r2SCAN predicts that B20 CoSi has a cohesive energy of 5.18 eV per atom.
AFQMC gives 1T-ZrS2 (r2SCAN+rVV10 optimized structure) a cohesive energy of 5.85 eV per atom. In experiments on it, the cohesive energy is 5.98 eV per atom (heats of formation).